First-principles data

Calculations on PtCaP(11-20) surface (No. 187) (22.1 Å thick film) with GGA-PBEsol yield a surface formation energy of 1.33 J/m². With r²SCAN, we obtain for ordered Ga0.2Al0.8P0.4Sb0.6(010) surface (No. 8) (8.3 Å thick film) a surface formation energy of 0.67 J/m². With HSE, we obtain for SnCuAg2Te4(100) surface (No. 121) (6.1 Å thick film) (remark: doubtful: it includes the strain energy of another functional's geometry) a surface formation energy of 0.46 J/m². With GGA-PBEsol, we obtain for Co2IrCr(001) surface (No. 63) (6.0 Å thick film) (remark: doubtful) a surface formation energy of 2.84 J/m². With r2SCAN+D3(BJ), we obtain for ordered InP0.5Sb0.5(110) surface (No. 122) (6.6 Å thick film) a surface formation energy of 0.70 J/m². Calculations on the (010) surface of CsGeTaS5 (P-1) (13.2 Å film) with HSE yield a surface formation energy of 0.19 J/m². With EAM (force field), we obtain for the (110) surface of PtAgCu2 (P4/mmm) (7.9 Å film) a surface formation energy of 1.69 J/m². With HSE, we obtain for PtSi2(010) surface (No. 58) (12.0 Å thick film) (remark: doubtful: it includes the strain energy of another functional's geometry) a surface formation energy of 1.48 J/m². Calculations on Sn5PbTe6(010) surface (No. 12) (6.7 Å thick film) with PET-OMat-S (machine-learned potential) yield a surface formation energy of 0.41 J/m². With r2SCAN+SOC, we obtain for Cu2Nb(100) surface (No. 139) (5.4 Å thick film) a surface formation energy of 2.33 J/m². With HSEsol, we obtain for IrYSi(010) surface (No. 62) (8.4 Å thick film) (remark: doubtful: it includes the strain energy of another functional's geometry) a surface formation energy of 1.97 J/m². With MACE-MPA-0 (machine-learned potential), we obtain for CsO3(010) surface (No. 14) (9.0 Å thick film) a surface formation energy of 0.14 J/m². With HSEsol, we obtain for NiAs-type BaO(11-20) surface (3.7 Å thick film) (remark: doubtful: it includes the strain energy of another functional's geometry) a surface formation energy of 0.36 J/m². With GGA-PBEsol, we obtain for NiCoRu(010) surface (No. 25) (12.5 Å thick film) a surface formation energy of 3.01 J/m². With HSE, we obtain for CdPb2Te3(11-20) surface (No. 164) (11.1 Å thick film) a surface formation energy of 0.26 J/m². With r²SCAN, we obtain for the (11-20) surface of Y3PS2 (P-3m1) (7.8 Å film) a surface formation energy of 1.34 J/m². With MACE-MPA-0 (machine-learned potential), we obtain for NiRuW2(100) surface (No. 139) (7.6 Å thick film) a surface formation energy of 3.11 J/m². With LDA, we obtain for wurtzite BP(10-10) surface (13.8 Å thick film) (remark: doubtful: it includes the strain energy of another functional's geometry) a surface formation energy of 1.77 J/m². Calculations on fluorite CaF2(311) surface (6.5 Å thick film) with PET-MAD-S 1.6 (machine-learned potential) yield a surface formation energy of 1.05 J/m². When CaF2 (Fm-3m) is measured, the surface energy is 0.45 J/m² (298 K). With r²SCAN, we obtain for Ti3Ge(110) surface (No. 63) (10.0 Å thick film) a surface formation energy of 2.22 J/m². Calculations on Cu2Au(110) surface (No. 139) (10.8 Å thick film) with HSE (remark: doubtful: it includes the strain energy of another functional's geometry) yield a surface formation energy of 1.07 J/m². With GGA-PBEsol, we obtain for the (101) surface of Rh5AgIn4 (P4/mmm) (9.4 Å film) a surface formation energy of 2.04 J/m². Calculations on NbTa2ZrN4(11-20) surface (No. 187) (6.0 Å thick film) with r2SCAN+D3(BJ) yield a surface formation energy of 3.06 J/m². With GGA-PBEsol, we obtain for LuYS3(110) surface (No. 63) (10.7 Å thick film) a surface formation energy of 1.07 J/m².